- monoclinic AgMgPS2O2 (C2): MACE-MPA-0 (machine-learned potential) formation energy -1.33 eV per atom
- IrCu4Al7 (Cmm2), at 16 GPa: LDA density of states within about 0.4 eV of the Fermi level 0.290 states/eV per atom
- orthorhombic GaAlSe3 (Cmc2_1), biaxially strained by +1.2% in the (010) plane: rev-vdW-DF2 hole mass (harmonic mean over directions) 0.430 m_e, energy relative to the unstrained cell 2.706 meV/atom, mean in-plane stress, positive in tension 1.589 GPa
- rhombohedral Hf3In2 (R-3m): PET-OMat-S (machine-learned potential) lowest optical phonon at the zone centre (negative if imaginary) 90.07 cm⁻¹
- Li3Hg2In3Se8 (P-4): PBEsol (remark: doubtful) mean electronic relative permittivity 7.414, long-wavelength refractive index (mean over directions) 2.723
- tetragonal C2ZnN2 (I-42d): r2SCAN+D3(BJ) volume 20.4 Å³ per atom
- orthorhombic Cs2TlAs (Amm2): SevenNet-0 (machine-learned potential) (remark: doubtful: it relaxed to a cell whose proportions differ from the given one's by over 8%) bulk modulus 10 GPa
- cubic Ta5Ti3 (Im-3m): LDA calculated band gap 0.00 eV
- 1T-NbS2 (P-3m1): GFN1-xTB (tight binding) volume 15.3 Å³ per atom
- HfTa2S2Se4 (P3m1): HSE06+D3(BJ) density of states within about 0.2 eV of the Fermi level 0.385 states/eV per atom
- tetragonal Se (P4_2/mnm), P = 4 GPa: r2SCAN+D3(BJ) density of states within about 0.2 eV of the Fermi level 0.655 states/eV per atom, mean Fermi velocity 6.064 10⁵ m/s
- ZrSiO4 (I41/amd), +1% biaxial strain in the (110) plane: rigid-ion Morse (force field) energy relative to the unstrained cell 2.364 meV/atom, mean in-plane stress, positive in tension 3.425 GPa
- monoclinic ZnGaSiN3 (Cc): DD-r2SCANH onset of strong absorption (10 per μm) 5.927 eV, reflectance at 589 nm 12.67 %, refractive index at 589 nm 2.106, extinction coefficient at 589 nm 0.000, refractive index at 193 nm 2.609, extinction coefficient at 193 nm 0.202
- trigonal RuAgF6 (P-31c): GW (G₀W₀@HSE06) calculated band gap 4.90 eV
- trigonal SrBa2As2 (P-3m1): LDA volume 33.9 Å³ per atom
- tetragonal V4AlSn (I422): r2SCAN calculated band gap 0.00 eV
- monoclinic C6H2F4O2 (P2_1/c), +3% biaxial (010) strain at constant perpendicular cell length: MS1 mean electron effective mass 0.63 electron masses
- tetragonal Ag2ScTlS4 (I-4): PBEsol volume 24.0 Å³ per atom
- tetragonal WRh3 (I4/mmm): HSE06 bulk modulus 325 GPa
- monoclinic In2GaAs3 (C2/m), +2% biaxial (001) strain at constant perpendicular cell length: PBEsol density of states within about 0.4 eV of the Fermi level 0.343 states/eV per atom, energy relative to the unstrained cell 8.618 meV/atom, mean in-plane stress, positive in tension 3.112 GPa
- orthorhombic SrIrPd (Imma): HSE06 calculated band gap 0.00 eV
- cubic NiSn (Pm-3m): PBEsol density 9.377 g/cm³, mean distance to the nearest neighbour 2.733 Å, lattice constant a 3.155 Å, mean distance from the Sn site to its 12 nearest neighbours 2.873 Å
- Ru3Rh (Pmm2): MACE-MPA-0 (machine-learned potential) volume 13.9 Å³ per atom
- tetragonal Bi2RuFeO6 (P4/mmm), P = 5 GPa: HSE06 calculated band gap 0.00 eV